DFT results

Task: estimate the r2SCAN meta-GGA result for tetragonal SrZnBiF (P4/nmm) (+1.5% biaxial strain in the (001) plane, other dimensions held).
Answer: average nearest-neighbor distance 2.685 Å, shortest Sr nearest-neighbour distance 2.549 Å and distance from Sr to its farthest first-shell neighbor 2.549 Å

Q: What does r2SCAN meta-GGA give for tetragonal Ag2Al3 (I4/mmm) (on the lattice of Cu2Al3)?
A: The average nearest-neighbor distance is 2.656 Å and the average nearest-neighbor distance at the 12-coordinate Ag site is 2.689 Å.

Q: What does DFT (PBEsol) give for tetragonal CaLiSeF (P4/nmm) (on the lattice of SrLiSeF)?
A: The average nearest-neighbor distance is 2.501 Å and the average nearest-neighbor distance at the 4-coordinate Ca site is 2.392 Å.

Task: estimate the r2SCAN meta-GGA result for tetragonal LaV2Si2C (P4/mmm) (+2.4% shear strain between [100] and [001]).
Answer: average nearest-neighbor distance 2.325 Å, shortest La nearest-neighbour distance 2.791 Å and distance from La to its farthest first-shell neighbor 3.495 Å

Q: What does r2SCAN meta-GGA give for rhombohedral Y4Ru2NiGa (R-3m) (on the lattice of Sc4Ru2NiGa)?
A: The average nearest-neighbor distance is 2.750 Å and the average nearest-neighbor distance at the 14-coordinate Y site is 2.976 Å.

Q: What does r2SCAN meta-GGA give for Nb3Cr2 (P4/mmm) (on the lattice of W3Cr2)?
A: The average nearest-neighbor distance is 2.617 Å and the average first-shell bond length around the Nb site is 2.775 Å.

Task: estimate the r2SCAN meta-GGA result for orthorhombic BaCu3O4 (Cmmm) (+2.25% uniaxial strain along [001], other dimensions held).
Answer: average nearest-neighbor distance 2.037 Å, shortest Ba nearest-neighbour distance 2.837 Å and distance from Ba to its farthest first-shell neighbor 2.837 Å

Q: What does r2SCAN meta-GGA give for orthorhombic Cr3Al2B2 (Cmmm) (+2% biaxial strain in the (001) plane, other dimensions held) (remark: not the ground state)?
A: The average nearest-neighbor distance is 2.166 Å, the shortest Al nearest-neighbour distance is 2.291 Å and the distance from Al to its farthest first-shell neighbor is 2.291 Å.